Simulation summary

Q: What does transition-state theory on HSE06-D3(BJ)//r2SCAN+rVV10 give for the reaction H* + H* → H2(g) (recombinative desorption) at two top atoms that surface each other across a trough (Ge-H and Ge-H) on H-covered Si(110) (1.25 nm² cell) (remark: r2SCAN+rVV10 missed its lab check on barriers)?
A: The log10 k (k in s⁻¹) at 400 °C is 0.8, the log10 k (k in s⁻¹) at 600 °C is 4.0, the log10 k (k in s⁻¹) at 800 °C is 6.0 and the log10 k (k in s⁻¹) at 1000 °C is 7.4.

Q: What does transition-state theory on HSE06-D3(BJ)//r2SCAN+rVV10 give for the etch step (*Si)GeHCl2 → *SiCl + GeHCl(g) (GeHCl leaving) on Si(111):H with one H per top Si (1.15 nm² surface cell) (remark: r2SCAN+rVV10 missed its lab check on barriers; the products lie above the transition state)?
A: The log10 k for crossing the barrier at 25 °C (k in s⁻¹) is -10.3, the log10 k for crossing the barrier at 250 °C (k in s⁻¹) is -0.4 and the log10 k for crossing the barrier at 600 °C (k in s⁻¹) is 5.0.

Q: What does transition-state theory on rev-vdW-DF2//r2SCAN+rVV10 give for the reaction O-H* + SiMe3(NC4H8) → O-SiMe2(NC4H8)* + CH4 (first ligand exchange) on OH-terminated α-cristobalite SiO2(101), 4.9 single SiOH/nm² (1.63 nm² surface cell) (remark: r2SCAN+rVV10 missed its lab check on barriers)?
A: The log10(k/s⁻¹) from the adsorbed state at 100 °C is -12.2, the log10(k/s⁻¹) from the adsorbed state at 200 °C is -7.2, the log10(k/s⁻¹) from the adsorbed state at 300 °C is -3.9 and the log10(k/s⁻¹) from the adsorbed state at 400 °C is -1.6.

Task: estimate the transition-state theory on HSE06-D3(BJ)//r2SCAN+rVV10 result for the reaction O-H* + InMe3 → O-InMe2* + CH4 (first ligand exchange) on hydroxylated wurtzite ZnO(0001), with 5.6 bridging OH per nm² (1.08 nm² cell) (remark: r2SCAN+rVV10 missed its lab check on barriers; the polar slab has an unscreened field).
Answer: log10(k/s⁻¹) from the adsorbed state at 100 °C 2.9, log10(k/s⁻¹) from the adsorbed state at 200 °C 5.0, log10(k/s⁻¹) from the adsorbed state at 300 °C 6.4 and log10(k/s⁻¹) from the adsorbed state at 400 °C 7.4

Task: estimate the transition-state theory on r2SCAN+rVV10 result for the etch step (*N)2(*NH)SiF + HCl(g) + NH3(g) → (*N)2SiClF···*NH2 + NH3(g) (HCl adding across the Si-N back bond (to *NH), with NH3 as the proton's relay) on β-Si3N4(0001) slab capped with 6.0 NH2/nm² and 6.0 NH/nm² (1.50 nm² surface cell) (remark: this method missed its lab check on barriers; a higher saddle may lie on the way; the saddle covers only a later part of the step).
Answer: lg(k/s⁻¹) for surmounting the energy barrier from the path's initial geometry at 25 °C -29.0, lg(k/s⁻¹) for surmounting the energy barrier from the path's initial geometry at 250 °C -11.2 and lg(k/s⁻¹) for surmounting the energy barrier from the path's initial geometry at 600 °C -1.7

Task: estimate the transition-state theory on rev-vdW-DF2//r2SCAN+rVV10 result for the reaction O-H* + HfCl4 → O-HfCl3* + HCl (first ligand exchange) on amorphous Al2O3 with 7.2 OH per nm² (1.11 nm² cell) (remark: r2SCAN+rVV10 missed its lab check on barriers; one patch of a glass that a learned potential made; other bonds change too; the products lie above the transition state; the saddle may be that of another motion).
Answer: log10(k/s⁻¹) from the adsorbed state at 100 °C 4.9, log10(k/s⁻¹) from the adsorbed state at 200 °C 7.0, log10(k/s⁻¹) from the adsorbed state at 300 °C 8.4 and log10(k/s⁻¹) from the adsorbed state at 400 °C 9.3

Q: What does transition-state theory on HSE06-D3(BJ)//r2SCAN+rVV10 with a ωB97M-V cluster correction give for the etch step (*Ge)3GeCl + H2O(g) + H2O(g) → (*Ge)3Ge(OH) + HCl(g) + H2O(g) (H2O replacing Cl, with a second H2O as the proton's relay) on Cl/Ge(111) at a coverage of one Cl on every top-layer Ge atom (1.25 nm² surface cell) (remark: r2SCAN+rVV10 missed its lab check on barriers; a lower path may exist; the products lie above the transition state)?
A: The log10(k/s⁻¹) for barrier crossing from the adsorbed state at 25 °C is -4.9, the log10(k/s⁻¹) for barrier crossing from the adsorbed state at 250 °C is 0.9 and the log10(k/s⁻¹) for barrier crossing from the adsorbed state at 600 °C is 4.0.